DFT results

Task: estimate the optB88-vdW//rev-vdW-DF2 result for CH2NH2(ads) → CH2NH(ads) + H(ads) on RuAl(110) with mixed Al/Ru termination (remark: the same calculation in rev-vdW-DF2 missed its lab check).
Answer: forward activation barrier from the adsorbed reactant 1.04 eV